Calculated properties

| formula | space group | system | theory | energy of formation [eV/atom] | measured |
|---|---|---|---|---|---|
| lanthanum(III) molybdate | #15 | - | r2SCAN | -2.74 | formation enthalpy = -4324 kJ/mol (monoclinic) |
| NbN | Fm-3m | - | r2SCAN | -1.11 | NbN (hexagonal): formation enthalpy = -56.8 kcal/mol, or -1.23 eV/atom |
| Rh3TlSnS2 | R-3m | - | r2SCAN+rVV10 | -0.53 | - |
| GaNbO3 | #12 | - | HSE06 | -2.11 | - |
| Ag8Ta(BC4N4)7(CN)4 | #146 | - | r2SCAN | 0.34 | - |
| Zn2Sn2BiP3 | #5 | - | r2SCAN+rVV10 | -0.13 | - |
| Sr2ZnGa7 | #115 | - | r2SCAN+rVV10 | -0.48 | - |
| Li5Sn2Bi | #164 | - | r2SCAN+rVV10 | -0.41 | - |
| Pa2CCl2 | #166 | - | r2SCAN+D4 | -1.47 | - |
| Bi11SbF36 | #5 | non-spin-polarized | r2SCAN0 | -2.58 | - |
| Y3Rh2Au3 | P-62m | - | r2SCAN | -0.88 | - |
| Pd5Te2 | #12 | - | r2SCAN+rVV10 | -0.29 | - |